crystal	system	theory	remark	result
Si(100)-(2×1) slab with one OH at the same end of every dimer in a row and one H at the opposite end	C atom (bonded to 3 H and O; one of 4 alike) of intact adsorbed Ti(OMe)4, adsorbed at an areal density of 0.85/nm²	HSE06 ΔSCF on r2SCAN+rVV10 geometries	its lab check passed, but had no case like this; the surface is metastable, as it has a lower form; at best metastable, as a reacted form is lower	core-level C 1s binding energy (from the vacuum level of the adsorbate-free surface, calibrated to one measured line) 291.11 eV
bare β-Si3N4 (0001) surface	C atom (bonded to 3 H and Al, and to Si of the surface) of intact adsorbed AlMe2(OiPr), adsorbed at an areal density of 0.67/nm²	r2SCAN ΔSCF on r2SCAN+rVV10 geometries	its lab check passed, but had no case like this; the surface is metastable, as it has a lower form; at best metastable, as a reacted form is lower	core-level C 1s binding energy (from the vacuum level of the adsorbate-free surface, calibrated to one measured line) 291.16 eV
4H-SiC (11-20), clean	surface C atom (bonded to H and 3 Si; level with the adsorbate-free surface's top heavy atom) beside reacted H2O (split into OH (on Si) and H (on C)), adsorbed at an areal density of 0.93/nm²	r2SCAN ΔSCF on r2SCAN+rVV10 geometries	other products may be lower	core-level C 1s binding energy (from the vacuum level of the adsorbate-free surface, calibrated to one measured line) 288.77 eV; core-level C 1s binding-energy shift (relative to the substrate's own line) 0.96 eV; initial-state part of the C 1s shift (relative to the substrate's own line) 0.70 eV; final-state (screening) part of the C 1s shift (relative to the substrate's own line) 0.26 eV
hydroxylated hexagonal La2O3(0001), with 10.0 OH per nm²	C atom (in C12H29N3Ta; bonded to 2 H, N and C; 2.4 Å above the adsorbate-free surface's top heavy atom; one of 3 alike) of the adsorbed product of the step O-H* + Ta(NtBu)(NEt2)3 → O-Ta(NtBu)(NEt2)2* + HNEt2, coverage 0.83 per nm²	r2SCAN ΔSCF on r2SCAN+rVV10 geometries	its lab check passed, but had no case like this; one of several forms of this termination; the surface is metastable, as it has a lower form; the product may have lower forms; a little less sure, as it converged slowly	core-level C 1s binding energy (from the vacuum level of the adsorbate-free surface, calibrated to one measured line) 289.43 eV
hydroxylated α-Al2O3(0001) slab carrying 15.3 bridging OH groups per square nanometer of surface	C atom (in a molecule with no bond to the surface; bonded to H and 2 C; one of 4 alike) of intact adsorbed benzotriazole, adsorbed at an areal density of 0.73/nm²	HSE06 ΔSCF on r2SCAN+rVV10 geometries	its lab check passed, but had no case like this	core-level C 1s binding energy (from the vacuum level of the adsorbate-free surface, calibrated to one measured line) 289.58 eV
Ru(0001), with a full layer of H in fcc hollows	C atom (in a molecule with no bond to the surface; bonded to 3 H and Si; one of 3 alike) of intact adsorbed trimethyl(pyrrolidino)silane, coverage 0.99 per nm²	PBEsol ΔSCF on r2SCAN+rVV10 geometries	its lab check passed, but had no case like this; the hole is probably overscreened in this small cell	core-level C 1s binding energy (from the Fermi level, calibrated to one measured line) 283.78 eV
bare Cu2O(111)	C atom (in C4H10AlO; bonded to 3 H and Al) of reacted AlMe2(OiPr) (split into C4H10AlO (on Cu and O) and CH3 (on O)), coverage 0.81 per nm²	PBEsol ΔSCF on r2SCAN+rVV10 geometries	its lab check passed, but had no case like this; another termination may be more stable; the surface is metastable, as it has a lower form; includes a rearrangement of the slab; other products may be lower	core-level C 1s binding energy (from the vacuum level of the adsorbate-free surface, calibrated to one measured line) 288.58 eV
bare (0001)-oriented cobalt surface	C atom (bonded to 2 H and C, and to 2 Co of the surface) of intact adsorbed AlEt3, adsorbed at an areal density of 1.19/nm²	RPBE ΔSCF on r2SCAN+rVV10 geometries	its lab check passed, but had no case like this; partly dissociated, with a bond stretched by over 18%; at best metastable, as a reacted form is lower	core-level C 1s binding energy (from the Fermi level, calibrated to one measured line) 284.19 eV
ZnO(0001) (wurtzite, hydroxylated, 5.6 bridging OH/nm²)	C atom (in C4H9O; bonded to 3 H and C; one of 3 alike) of the adsorbed product of the step OH* + tBuOH → OtBu* + H2O, adsorbed at an areal density of 0.92/nm²	r2SCAN ΔSCF on r2SCAN+rVV10 geometries	the slab has an unscreened polarization field; the slab's own field lowers the top's lines by roughly 0.2 eV against the substrate's; the product may have lower forms	core-level C 1s binding energy (from the vacuum level of the adsorbate-free surface, calibrated to one measured line) 288.43 eV
clean diamond(100)-(2×1) surface with symmetric dimers	C atom (in C5H7O2; bonded to 3 H and C; one of 2 alike) of reacted acetylacetone (enol) (split into C5H7O2 (on C) and H (on C)), adsorbed at an areal density of 0.99/nm²	PBEsol ΔSCF on r2SCAN+rVV10 geometries	other products may be lower	core-level C 1s binding energy (from the vacuum level of the adsorbate-free surface, calibrated to one measured line) 290.09 eV; core-level C 1s binding-energy shift (relative to the substrate's own line) -0.97 eV
silanol-terminated SiO2 (α-cristobalite, (101) face) with 4.9 single ≡Si–OH sites per nm²	C atom (in a molecule with no bond to the surface; bonded to 3 H and O; one of 2 alike) of intact adsorbed SiMe2(OMe)2, adsorbed at an areal density of 0.61/nm²	PBEsol ΔSCF on r2SCAN+rVV10 geometries	its lab check passed, but had no case like this	core-level C 1s binding energy (from the vacuum level of the adsorbate-free surface, calibrated to one measured line) 291.99 eV
bare RuAl(110)	C atom (bonded to H, 2 C and Mg; one of 2 alike) of intact adsorbed MgCp2, coverage 1.00 per nm²	RPBE ΔSCF on r2SCAN+rVV10 geometries	its lab check passed, but had no case like this; partly dissociated, with a bond stretched by over 18%; at best metastable, as a reacted form is lower	core-level C 1s binding energy (from the Fermi level, calibrated to one measured line) 284.15 eV
bare C54-TiSi2(001)	C atom (in C6H18HfN3; bonded to 3 H and N; C-N 1.47 Å; one of 5 alike) of reacted HfCp(NMe2)3 (split into C6H18HfN3 (on Si and Ti) and C5H5 (on Ti)), coverage 0.64 per nm²	RPBE ΔSCF on r2SCAN+rVV10 geometries	its lab check passed, but had no case like this; the thin slab distorts; the surface is metastable, as it has a lower form; other products may be lower	core-level C 1s binding energy (from the Fermi level, calibrated to one measured line) 285.51 eV
bare (110)-oriented molybdenum surface	C atom (bonded to H, 2 C and Mo, and to Mo of the surface; one of 2 alike) of intact adsorbed Mo(C6H6)2, adsorbed at an areal density of 0.89/nm²	r2SCAN ΔSCF on r2SCAN+rVV10 geometries	its lab check passed, but had no case like this; partly dissociated, with a bond stretched by over 18%	core-level C 1s binding energy (from the Fermi level, calibrated to one measured line) 284.33 eV
bare Cu(111)	C atom (bonded to 3 H and N; one of 4 alike) of intact adsorbed W(NtBu)2(NMe2)2, coverage 0.67 per nm²	PBEsol ΔSCF on r2SCAN+rVV10 geometries	its lab check passed, but had no case like this	core-level C 1s binding energy (from the Fermi level, calibrated to one measured line) 285.39 eV
a-HfO2 with OH coverage of 6.7 nm⁻²	C atom (in a molecule with no bond to the surface; bonded to H and 2 C; one of 2 alike) of intact adsorbed pyrrole, adsorbed at an areal density of 0.84/nm²	HSE06 ΔSCF on r2SCAN+rVV10 geometries	its lab check passed, but had no case like this; one small patch, and a learned potential made the glass	core-level C 1s binding energy (from the vacuum level of the adsorbate-free surface, calibrated to one measured line) 289.13 eV
bare GaN(10-10)	C atom (bonded to 2 H and C, and to Ga of the surface) of intact adsorbed C2H4, coverage 1.01 per nm²	r2SCAN ΔSCF on r2SCAN+rVV10 geometries	its lab check passed, but had no case like this	core-level C 1s binding energy (from the vacuum level of the adsorbate-free surface, calibrated to one measured line) 288.47 eV
bare monoclinic ZrO2(-111)	C atom (in C9H21O3Ti; bonded to 3 H and C; one of 6 alike) of reacted Ti(OiPr)4 (split into C9H21O3Ti (on O and Zr) and C3H7O (on Zr)), coverage 0.56 per nm²	r2SCAN ΔSCF on r2SCAN+rVV10 geometries	its lab check passed, but had no case like this; other products may be lower	core-level C 1s binding energy (from the vacuum level of the adsorbate-free surface, calibrated to one measured line) 290.00 eV
SiO2-covered Si(001)	added C atom (bonded to 3 H at 1.08 to 1.09 Å and 1 Si at 1.86 Å; 0.7 Å into the amorphous SiO2 from the interface) at a Si dangling bond (backed by three Si, a model of the Pb1 centre) with added CH3 (charge 0; 0.5 Å into the amorphous SiO2 from the interface) in a stack	PBEsol ΔSCF on HSE06 geometries	atoms' shifts narrowly missed their lab check; one small model of the interface	core-level C 1s binding energy (from the valence band maximum of Si, calibrated to one measured line) 283.48 eV
bare (110)-oriented tantalum surface	C atom (in C2H5N; bonded to 2 H and N, and to 2 Ta of the surface) of reacted SiMe2(NMe2)2 (split into C4H12NSi (on Ta), C2H5N (on Ta) and H (on Ta)), adsorbed at an areal density of 0.81/nm²	r2SCAN ΔSCF on r2SCAN+rVV10 geometries	its lab check passed, but had no case like this; other products may be lower	core-level C 1s binding energy (from the Fermi level, calibrated to one measured line) 284.81 eV
bare (110)-oriented tungsten surface	C atom (bonded to 3 H and N; one of 8 alike) of intact adsorbed Zr(NMe2)4, adsorbed at an areal density of 0.88/nm²	PBEsol ΔSCF on r2SCAN+rVV10 geometries	its lab check passed, but had no case like this; at best metastable, as a reacted form is lower	core-level C 1s binding energy (from the Fermi level, calibrated to one measured line) 285.46 eV
(111) surface of iridium with 25% of its fcc hollows occupied by oxygen in a 2×2 superstructure	C atom (bonded to 3 H and Si) of intact adsorbed SiMeCl3, adsorbed at an areal density of 0.98/nm²	r2SCAN ΔSCF on r2SCAN+rVV10 geometries	its lab check passed, but had no case like this; at best metastable, as a reacted form is lower	core-level C 1s binding energy (from the Fermi level, calibrated to one measured line) 284.34 eV
bare β-Ga2O3 (010) surface	C atom (bonded to H and 2 C, and to Ga of the surface) of intact adsorbed acetylacetone (enol), adsorbed at an areal density of 0.73/nm²	PBEsol ΔSCF on r2SCAN+rVV10 geometries	its lab check passed, but had no case like this; the surface is metastable, as it has a lower form; at best metastable, as a reacted form is lower; a bond of the surface opens	core-level C 1s binding energy (from the vacuum level of the adsorbate-free surface, calibrated to one measured line) 290.10 eV
pristine AlN (10-10) facet	C atom (in C6H16NSi; bonded to 3 H and C; C-C 1.54 Å; one of 3 alike) of reacted SiH3(NiPr2) (split into C6H16NSi (on Al and N) and H (on Al)), adsorbed at an areal density of 1.08/nm²	r2SCAN ΔSCF on r2SCAN+rVV10 geometries	its lab check passed, but had no case like this; other products may be lower	core-level C 1s binding energy (from the vacuum level of the adsorbate-free surface, calibrated to one measured line) 290.35 eV
p(2×2) asymmetric-dimer phase of clean Si0.5Ge0.5(100)	C atom (in C8H13Pt; bonded to H and 2 C; C-C 1.37 to 1.45 Å) of reacted Pt(MeCp)Me3 (split into C8H13Pt (on Ge and Si) and CH3 (on Si)), adsorbed at an areal density of 0.82/nm²	PBEsol ΔSCF on r2SCAN+rVV10 geometries	its lab check passed, but had no case like this; one random arrangement of the alloy; other products may be lower; less sure, as electrons probably drifted into a level that the hole pulls down	core-level C 1s binding energy (from the vacuum level of the adsorbate-free surface, calibrated to one measured line) 289.19 eV
bare (111)-oriented palladium surface	C atom (bonded to 3 C and Ru) of intact adsorbed Ru(EtCp)2, adsorbed at an areal density of 0.95/nm²	r2SCAN ΔSCF on r2SCAN+rVV10 geometries	its lab check passed, but had no case like this; partly dissociated, with a bond stretched by over 18%	core-level C 1s binding energy (from the Fermi level, calibrated to one measured line) 284.63 eV
pristine InAs (110) facet	C atom (in C2H6Al; bonded to 3 H and Al; C-Al 1.95 Å) of the adsorbed product of the step AlMe3 → AlMe2* + Me*, adsorbed at an areal density of 0.64/nm²	HSE06 ΔSCF on r2SCAN+rVV10 geometries	its lab check passed, but had no case like this; the product may have lower forms	core-level C 1s binding energy (from the vacuum level of the adsorbate-free surface, calibrated to one measured line) 288.16 eV
pristine p(2×2)-reconstructed Ge(100) with buckled dimers	C atom (in C2H5; bonded to 2 H and C, and to Ge of the surface) of reacted AlEt3 (split into C4H10Al (on Ge) and C2H5 (on Ge)), adsorbed at an areal density of 0.78/nm²	r2SCAN ΔSCF on r2SCAN+rVV10 geometries	its lab check passed, but had no case like this; other products may be lower	core-level C 1s binding energy (from the vacuum level of the adsorbate-free surface, calibrated to one measured line) 288.64 eV